Computed values

According to SevenNet-l3i5 (machine-learned potential), Al$_{4}$Ag$_{3}$CuSc$_{8}$ (Pm$\bar{3}$m) has a bulk modulus of 77 GPa.

At the HSE06@PBE level, the (10-10) surface of BaCl2 (P-62m) (6.9 Å film) shows a calculated band gap of 6.67 eV.

At the WC level, the (10-10) surface of Ni2Ge3 (P-3m1) (10.5 Å film) (remark: doubtful: it includes the strain energy of another functional's geometry) shows a surface energy of 1.30 J/m².

According to GGA-PBE, the (100) surface of In3P2As (I-4m2) (4.3 Å film) has a calculated band gap of 1.63 eV.